## Ag7LiO4 (C2/m), under biaxial strain of -1.5% in the (100) plane
SevenNet-l3i5+D3(BJ) (machine-learned potential) results
remark: doubtful: it relaxed to a cell whose proportions differ from the given one's by over 8%
strain energy per atom: 0.387 meV per atom
average in-plane stress (tensile positive): -0.209 GPa

## ZrMoCN (P-3m1), +3% biaxial strain in the (0001) plane
PET-MAD-S 1.6 (machine-learned potential) results
strain energy per atom: 27.20 meV per atom
average in-plane stress (tensile positive): 12.55 GPa

## η-AuSn4 (Ccce), under biaxial strain of -0.75% in the (001) plane
PBEsol results
remark: doubtful
strain energy per atom: 1.185 meV per atom

## Ga4PAsSb2 (Pm), -2.4% uniaxial strain along [100]
PBE+D3 results
strain energy per atom: 2.948 meV per atom
uniaxial stress (tension positive): -1.435 GPa

## Fe4HfSc (F-43m), under biaxial strain of -3% in the (110) plane
PET-OMat-S (machine-learned potential) results
strain energy per atom: 17.91 meV per atom
average in-plane stress (tensile positive): -7.010 GPa

## perovskite KZnF3 (Pm-3m), -2.25% uniaxial strain along [001]
PET-OMat-S (machine-learned potential) results
strain energy per atom: 2.256 meV per atom
uniaxial stress (tension positive): -2.311 GPa

## Ge2Sb2Se5 (Cm), under biaxial strain of +1.6% in the (010) plane
MACE-MPA-0 (machine-learned potential) results
strain energy per atom: 10.25 meV per atom
average in-plane stress (tensile positive): 0.933 GPa

## RbSnBr3 (rubidium tin bromide) (Pm-3m), under biaxial strain of -1% in the (111) plane
PET-MAD-S 1.6+D3(BJ) (machine-learned potential) results
strain energy per atom: 0.531 meV per atom
average in-plane stress (tensile positive): -0.225 GPa